Computed values

potassium oxopentachloromolybdate(V) (K$_2$MoOCl$_5$) in I4mm, #107 (-3% uniaxial deformation along [100]) was studied in ωB97X, where its largest spin moment on one atom equals 0.915 μB. Pt2Ge3 in P63/mmc was studied in r2SCAN-L, where its energy of formation equals -0.29 eV/atom. Within PBEsol, vanadium monotelluride (VTe) in Cmcm, #63 (+1% biaxial strain parallel to (001)) is found to have a lattice constant a of 4.233 Å, a lattice constant b of 7.259 Å, a lattice constant c of 5.392 Å, a density of 7.158 g/cm³, a mean distance to the nearest neighbour of 2.737 Å and a shortest distance from V to its first shell of neighbours of 2.696 Å. AgBi$_6$Co in R-3, #148 was studied in r2SCAN (remark: without LO-TO splitting), where its top optical phonon equals 183 cm-1. Within Stillinger-Weber (force field), Cd$_2$S$_2$Te$_3$Zn$_3$ in R3m, #160 (-2% biaxial strain parallel to (0001)) is found to have a volume of 26.1 Å³/atom. C$_8$H$_5$ClN$_4$ in P-1, #2 (P = 3 GPa) was studied in HISS, where its computed smallest direct gap equals 3.831 eV and its hole mass (harmonic mean over directions) equals 1.154 m_e. K4ThO4 in C2/m was studied in HSE03, where its bulk modulus equals 30 GPa. BaLiPt in P4/nmm was studied in SOGGA, where its elastic constant C44 equals 23.75 GPa, its Poisson's ratio (Hill average) equals 0.301, its longitudinal speed of sound in a polycrystal equals 2.854 km/s, its transverse speed of sound in a polycrystal equals 1.522 km/s and its elastic Debye temperature equals 177.8 K.